{"compound": "Hf_In defect near the interface between amorphous HfO2 and the amorphous In2O3 beneath it", "system": "1.2 Å into the amorphous In2O3 from interface 1, at a site bonded to 5 O", "method": "HISS", "remark": "one site in one model; shallow levels aren't counted", "stable charge state q for any EF in the a-In2O3 gap [e]": 1}